Within r²SCAN, ScHfTaO6 (P42nm) is found to have a Hf quadrupolar coupling magnitude of 1179 MHz, a highest zero-field quadrupole resonance frequency of the Hf nuclei of 241 MHz, an electric field gradient (EFG) V_zz at tantalum nuclei of -15.3 ×10²¹ V/m², a tantalum electric field gradient (EFG) asymmetry parameter of 0.70, a Ta quadrupolar coupling magnitude of 1173 MHz and a highest zero-field quadrupole resonance frequency of the Ta nuclei of 238 MHz.